Computed values

Task: estimate the PBEsol result for Cu3 Zn1 (P-6m2, no. 187).
Answer: electronic DOS in a window of about ±0.2 eV centered on the Fermi energy 0.303 states/eV per atom, Fermi velocity averaged over the Fermi surface 9.713 10⁵ m/s, unscreened plasma energy averaged over polarisation directions 8.323 eV, basal-plane Drude plasma energy ħω_p 8.126 eV, unscreened plasma frequency along c 8.703 eV and product of resistivity and electron mean free path, averaged over directions 7.326 10⁻¹⁶ Ω m²

Task: estimate the LDA result for Nb4 S3 Se5 (P3m1, no. 156) (uniaxial strain ∥ [1-100]: +1.2%).
Answer: electronic DOS in a window of about ±0.4 eV centered on the Fermi energy 0.744 states/eV per atom

Q: What does PBEsol give for Hf1 In2 Zn1 (I-4m2, no. 119)?
A: The volume per atom is 19.9 Å³/atom.

Task: estimate the PBEsol result for Rh1 V8 (I4/mmm, no. 139) (uniaxial strain ∥ [001]: +2.4%).
Answer: volume per atom 13.0 Å³/atom

Task: estimate the RPA@r²SCAN result for Li1 Nb1 Rh1 Tl1 (F-43m, no. 216).
Answer: formation energy per atom -0.22 eV/atom

Q: What does r2SCAN give for Si5C4Ge (Cm)?
A: The cell parameter a is 10.78 Å, the b is 3.175 Å, the cell length c is 8.001 Å, the ρ is 3.628 g/cm³, the nearest-neighbor distance averaged over all atoms is 1.940 Å and the β (conventional cell) is 119.2 degrees.

Task: estimate the optB86b-vdW result for Mo1 Nb1 Se1 Te3 (P3m1, no. 156) (-3% equibiaxial strain in (0001)).
Answer: electronic DOS in a window of about ±0.2 eV centered on the Fermi energy 0.696 states/eV per atom

Q: What does optB88-vdW give for tetragonal barium metaplumbate (I4/mcm, no. 140) (remark: doubtful: the gap is so narrow that the bands may be crossed or inverted)?
A: The theoretical electronic band gap is 0.09 eV.

Task: estimate the vdW-DF3-opt2 result for Sn2 Ta1 (I4/mcm, no. 140).
Answer: formation energy per atom -0.01 eV/atom

Q: What does DSH give for As1 Au1 C1 O1 (P2_1/m, no. 11) (constrained to the AgAsCO lattice)?
A: The theoretical electronic band gap is 2.15 eV.

Q: What does MN12-SX give for Hf3 Pt1 Se6 Te2 (P2/m, no. 10)?
A: The theoretical electronic band gap is 0.39 eV.

Task: estimate the PET-OMat-S (machine-learned potential) result for Rh1 S2 Te1 (C2/m, no. 12) (+1.6% equibiaxial strain in (001)).
Answer: strain energy per atom 4.268 meV atom⁻¹ and ⟨σ∥⟩ (tension positive) 1.869 GPa

Task: estimate the LDA result for Ba1 Ge2 O6 Sr1 (Fm-3m, no. 225).
Answer: frequency of the lowest Γ-point optical mode (negative values denote imaginary frequencies) 70.27 cm^-1

Q: What does PET-OMAD-S+D3(BJ) (machine-learned potential) give for Li1 Pb1 Rh1 Zr1 (F-43m, no. 216)?
A: The formation energy per atom is -0.60 eV/atom.

Q: What does HSE06 give for Cu3 Ti5 (Im-3m, no. 229)?
A: The theoretical electronic band gap is 0.00 eV.

Q: What does SevenNet-l3i5 (machine-learned potential) give for Ir2 Mn1 (Cmmm, no. 65) (uniaxial strain ∥ [010]: +3.6%)?
A: The frequency of the lowest Γ-point optical mode (negative values denote imaginary frequencies) is 70.46 cm^-1.

Q: What does r²SCAN+D3(BJ)-ATM give for BiTeF (P63mc)?
A: The static dielectric constant is 38.1.

Q: What does r2SCAN give for Be1 Mg3 Te4 (I-42m, no. 121)?
A: The volume per atom is 30.7 Å³/atom.

Task: estimate the PBEsol result for Nb8Ag3Pd (C2/m).
Answer: speed of sound (longitudinal, polycrystalline) 5.265 km/s, vt (polycrystal) 2.681 km/s and Debye temperature from elastic constants 348.5 K

Task: estimate the PBEsol result for Ti2N (dititanium nitride) (P-3m1, no. 164) (shear strain of +2.4% between the [11-20] and [1-100] directions) (remark: without LO-TO splitting).
Answer: highest-frequency Γ mode without LO–TO splitting 614 cm^-1

Task: estimate the r2SCAN result for Cu2 Ir1 Ta1 (I4/mmm, no. 139).
Answer: electronic DOS in a window of about ±0.2 eV centered on the Fermi energy 0.471 states/eV per atom, Fermi velocity averaged over the Fermi surface 4.922 10⁵ m/s, unscreened plasma energy averaged over polarisation directions 5.542 eV, basal-plane Drude plasma energy ħω_p 6.327 eV, unscreened plasma frequency along c 3.475 eV and product of resistivity and electron mean free path, averaged over directions 10.31 10⁻¹⁶ Ω m²

Task: estimate the PBEsol result for Ge2 La1 Mn1 Pd1 (I-4m2, no. 119) (external pressure of 10 GPa).
Answer: cell parameter a 4.126 Å, cell length c 10.15 Å, ρ 8.562 g/cm³, nearest-neighbor distance averaged over all atoms 2.589 Å, minimum distance from La to its nearest neighbors 3.164 Å and distance from La to its farthest first-shell neighbor 3.270 Å

Task: estimate the LDA result for Ag1 La1 Mg1 Pd1 (R3m, no. 160).
Answer: volume per atom 21.5 Å³/atom

Q: What does PET-MAD-S 1.6 (machine-learned potential) give for Hf2As2Se (P-3m1)?
A: The volume per atom is 22.8 Å³/atom.

Task: estimate the optB88-vdW result for C15 Laves phase TaV2.
Answer: electronic DOS in a window of about ±0.2 eV centered on the Fermi energy 1.453 states/eV per atom

Q: What does PET-OMAD-S+D3(BJ) (machine-learned potential) give for Be1 Te2 Zn1 (P3m1, no. 156)?
A: The shear modulus (VRH average) is 31.15 GPa, the Young's modulus (Voigt–Reuss–Hill average) is 79.20 GPa, the elastic tensor component C11 is 97.80 GPa, the elastic tensor component C12 is 37.94 GPa, the elastic tensor component C13 is 30.95 GPa and the elastic tensor component C33 is 125.3 GPa.

Task: estimate the r2SCAN result for HfZr2 (P6/mmm) (-1% biaxial strain in the (0001) plane).
Answer: frequency of the lowest Γ-point optical mode (negative values denote imaginary frequencies) 102.2 cm^-1

Task: estimate the r2SCAN result for Mg3 S4 Zn1 (R-3m, no. 166).
Answer: theoretical direct band gap 2.683 eV

Q: What does LDA give for Au1 Ni2 (I4/mmm, no. 139)?
A: The volume per atom is 12.4 Å³/atom.

Q: What does r2SCAN give for C4 Si1 Ti1 V2 (P3m1, no. 156) (remark: without LO-TO splitting)?
A: The highest-frequency Γ mode without LO–TO splitting is 792 cm^-1.

Q: What does PET-OMat-S (machine-learned potential) give for Cd1 P2 Sr2 (P3m1, no. 156)?
A: The shear modulus (VRH average) is 21.24 GPa, the Young's modulus (Voigt–Reuss–Hill average) is 52.68 GPa, the elastic tensor component C11 is 77.79 GPa, the elastic tensor component C12 is 25.22 GPa, the elastic tensor component C13 is 22.12 GPa and the elastic tensor component C33 is 34.96 GPa.

Task: estimate the MACE-MPA-0 (machine-learned potential) result for Be1 S1 Te3 Zn3 (R3m, no. 160).
Answer: shear modulus (VRH average) 23.66 GPa, Young's modulus (Voigt–Reuss–Hill average) 61.37 GPa, elastic tensor component C11 87.51 GPa, elastic tensor component C12 34.96 GPa, elastic tensor component C13 26.00 GPa and elastic tensor component C33 104.4 GPa